First-principles data

compound & symmetry & system & method & remark & result & measured \\
\hline
Al₂CS & R-3m, No. 166 & S_Al× defect, periodic cell with 28 atoms & DFT (PBEsol) & - & density of states within about 0.4 eV of the Fermi level 0.094 states/eV per atom & - \\
Pb₃CdS₂Te₂ & C2/m, No. 12 & - & HSE06@PBE & - & calculated band gap 1.01 eV & - \\
Si & - & (110) surface plane, film thickness: 5.8 Å, termination: H & revTPSS & - & calculated smallest direct gap 1.510 eV & bulk Si (Fd-3m): smallest direct gap = 3.4 eV (300 K) \\
Cd2ZnTe3 & Cmc21 & - & bond-order (force field) & without LO-TO splitting & highest zone-center phonon 232 cm-1 & - \\
wurtzite GaAs & - & (10-10) surface plane, 10.4 Å thick film & DFT (PBE) & - & ionization potential 4.87 eV & GaAs (F-43m): ionisation energy = 5.5 eV (photoemission threshold) \\
CuPt-ordered GaAlAs₂ & - & (11-20) surface plane, 10.2 Å thick film & DFT (r2SCAN) & - & calculated smallest direct gap 1.384 eV & - \\
rocksalt AlAs & Fm-3m, No. 225 & - & DFT (PBE) & - & bulk modulus 81 GPa & AlAs (zincblende, F-43m): bulk modulus = 77 GPa \\
Ga2Al2SiO8 & C2/m & (001) surface, 15.0 Å film & MACE-MPA-0+D3(BJ) (machine-learned potential) & - & surface energy 1.75 J/m2 & - \\
NaBiTe₂ & R3m, No. 160 & Mg_Na defect, x_Mg = 12.5% & DFT-LDA & - & calculated widest gap near the Fermi level 0.645 eV; calculated gap between filled and empty levels 0.000 eV & - \\
orthorhombic ZnSiN2 & Pna21 & (010) surface, 9.4 Å film & DFT-LDA & - & electron affinity 3.52 eV & - \\
GdInN₂ & R-3m, No. 166 & (11-20) surface plane, 5.2 Å thick film & PET-OMat-S (machine-learned potential) & - & surface energy 1.63 J/m2 & - \\
WSeTe & - & W_Te× defect in a sheet, in-plane strain εxx = εyy = +1.2%, 36 atoms per cell & DFT (PBEsol) & - & height between the outermost atoms 3.667 Å; mean outward shift of the defect site's first shell of neighbours 0.002 Å; largest shift of a host atom 0.176 Å & - \\
anatase-type ZrO2 & I41/amd & - & DFT (PBE) & - & calculated band gap 3.96 eV & ZrO2 (phase not stated): band gap = 6.0 eV (298 K) \\
PbSn₄Se₅ & I4/mmm, No. 139 & - & MACE-MPA-0 (machine-learned potential) & - & formation energy -0.46 eV/atom & - \\
AlZn₃ & P6₃/mmc, No. 194 & - & DFT (PBEsol) & - & volume 14.8 Å³/atom & - \\
α-ZrSi & Pnma & (100) surface, 13.9 Å film & optB88-vdW & - & density of states within about 0.2 eV of the Fermi level 0.560 states/eV per atom & - \\
RuNiAgAl₂ & I4mm, No. 107 & (110) surface plane, 6.3 Å thick film & DFT (PBEsol) & - & density of states within about 0.2 eV of the Fermi level 0.533 states/eV per atom & - \\
lautite (CuAsS) & - & (010) surface plane, 3.8 Å thick film & WC & - & work function 5.04 eV & - \\
Hf2TiSe6 & C2/m & sheet, 2 layers & optB88-vdW & - & cleavage energy 0.40 J/m2 & - \\
AgCuIn₄ & I422, No. 97 & - & DFT (PBEsol) & - & lattice constant a 6.741 Å; lattice constant c 5.407 Å & - \\
Si₃Ge & Fmm2, No. 42 & - & PET-MAD-S 1.6 (machine-learned potential) & - & bulk modulus 77 GPa & - \\
PdNiAlBi & Pmn2₁, No. 31 & (100) surface plane, 4.2 Å thick film & DFT (PBE) & - & surface energy 0.97 J/m2 & - \\
Hf₂TaS₅Se & Cm, No. 8 & isolated sheet, layer count 1 & PET-OMat-S (machine-learned potential) & doubtful: it includes the strain energy of another functional's geometry & formation energy -1.34 eV/atom & - \\
ScGaAlInO₆ & R3, No. 146 & Cd_Al defect, 1/4 substitution & rVV10 & - & net spin moment of the cell 1 μB; largest spin moment on one atom 0.109 μB & - \\
HfSSe & P21/m & sheet, 2 layers & LDA (VWN) & doubtful: it includes the strain energy of another functional's geometry & cleavage energy 0.21 J/m2 & - \\
InGa5Te6 & Cm & - & PBE+D3(BJ) & - & formation energy -0.29 eV/atom & - \\
matlockite-type BiOCl & - & isolated sheet, N = 2 layers & HSE06@PBE & - & ionization potential 8.21 eV & - \\
Bi₂MnFeO₆ & R3, No. 146 & - & DFT (PBEsol) & - & density of states within about 0.4 eV of the Fermi level 0.345 states/eV per atom; spin polarisation near the Fermi level -88.81 %; largest spin moment on one atom 3.470 μB & - \\
1T-HfS2 & P-3m1 & - & PET-OMat-S+D3(BJ) (machine-learned potential) & - & volume 21.5 Å³/atom & - \\
ZrTiNbN₃ & Imm2, No. 44 & (010) surface plane, 8.8 Å thick film & DFT (r2SCAN) & - & density of states within about 0.2 eV of the Fermi level 0.372 states/eV per atom & - \\
Sn₃PbI₈ & P-3m1, No. 164 & - & PBE+D3(BJ) & - & volume 40.6 Å³/atom & - \\
Ru2PtNi & P4mm & (110) surface, 9.5 Å film & DFT (PBE) & - & surface energy 2.47 J/m2 & - \\